DFT results

crystal  system  functional  result
gaseous Ru(allyl)2(CO)2  name: bis(allyl)dicarbonylruthenium  ωB97X-D3(BJ)  center-to-ligand d_min(Ru–C) 1.901 angstrom; max. central atom-ligand distance d(Ru-C) 2.241 angstrom; θ(C–Ru–C) 96 °; smallest C-Ru-allyl angle 95 degrees; largest C-Ru-allyl angle 127 degrees; allyl-Ru-allyl angle 119 degrees
gaseous Ru(dmbd)(CO)3⁻  doublet, rearranged, anion of: tricarbonyl(2,3-dimethylbutadiene)ruthenium  ωB97X-D3(BJ)  minimum Ru-C distance 1.865 angstrom
gaseous Ru(allyl)2(cod)⁺  doublet, cation of: bis(allyl)(1,5-cyclooctadiene)ruthenium  ωB97X-D3(BJ)  center-to-ligand d_min(Ru–C) 2.172 angstrom; max. central atom-ligand distance d(Ru-C) 2.427 angstrom; allyl-Ru-allyl angle 102 degrees; smallest allyl-Ru-cod angle 127 degrees; largest allyl-Ru-cod angle 131 degrees
gaseous Ru(PhEt)(cod)  name: (1,5-cyclooctadiene)(ethylbenzene)ruthenium  ωB97X-D3(BJ)  center-to-ligand d_min(Ru–C) 2.111 angstrom; max. central atom-ligand distance d(Ru-C) 2.261 angstrom; PhEt-Ru-cod angle 179 degrees
gaseous Ru(dmbd)⁻  doublet, anion of: (2,3-dimethylbutadiene)ruthenium  ωB97X-D3(BJ)  center-to-ligand d_min(Ru–C) 2.051 angstrom; max. central atom-ligand distance d(Ru-C) 2.062 angstrom
gaseous Ru(EtCp)(CO)2⁺  singlet, rearranged, cation of: dicarbonyl(ethylcyclopentadienyl)ruthenium  ωB97X-D3(BJ)  minimum Ru-C distance 1.939 angstrom
gaseous Ru(cod)  name: (1,5-cyclooctadiene)ruthenium  ωB97X-D3(BJ)  center-to-ligand d_min(Ru–C) 2.018 angstrom; max. central atom-ligand distance d(Ru-C) 2.035 angstrom
gaseous Ru(dmbd)(CO)3⁺  doublet, cation of: tricarbonyl(2,3-dimethylbutadiene)ruthenium  ωB97X-D3(BJ)  center-to-ligand d_min(Ru–C) 1.944 angstrom; max. central atom-ligand distance d(Ru-C) 2.262 angstrom; min ∠C-Ru-C 94 °; widest C–Ru–C angle 95 °; smallest C-Ru-dmbd angle 106 degrees; largest C-Ru-dmbd angle 129 degrees
gaseous Ru(PhEt)(chd)⁺  doublet, cation of: (1,3-cyclohexadiene)(ethylbenzene)ruthenium  ωB97X-D3(BJ)  center-to-ligand d_min(Ru–C) 2.149 angstrom; max. central atom-ligand distance d(Ru-C) 2.276 angstrom; PhEt-Ru-chd angle 163 degrees
gaseous Ru(PhEt)(C4H6)  name: (butadiene)(ethylbenzene)ruthenium  ωB97X-D3(BJ)  center-to-ligand d_min(Ru–C) 2.114 angstrom; max. central atom-ligand distance d(Ru-C) 2.228 angstrom; C4H6-Ru-PhEt angle 174 degrees
gaseous Ru(CO)4(py)  py: pyridine  PBE0-D3(BJ)  shortest Ru-C bond in the coordination sphere of the central atom 1.872 angstrom; longest Ru-C bond length, centre to ligand 1.934 angstrom; R(Ru-N), central atom-ligand 2.177 angstrom; central Ru atomic charge from intrinsic atomic orbitals 0.53 e; q_Bader(Ru), central atom 0.76 e
gaseous Ru(MeCp)(NH2)⁺  doublet, cation of: amido(methylcyclopentadienyl)ruthenium  ωB97X-D3(BJ)  center-to-ligand d_min(Ru–C) 2.093 angstrom; max. central atom-ligand distance d(Ru-C) 2.273 angstrom; distance between the ruthenium and nitrogen atoms 1.857 angstrom; MeCp-Ru-N angle 137 degrees